First-principles data

compound; symmetry; theory; remark; magnetic moment [μB/atom]
ScHf₃C₃N; I4mm; r²SCAN; -; 0.00
Er2PdAl3; P63/mmc; r²SCAN; 4f moments left out; 0.00
SrPrCuSe₃; Pnma; r²SCAN; 4f moments left out; 0.00
La₂SiAs; Cmcm; r²SCAN+rVV10; -; 0.00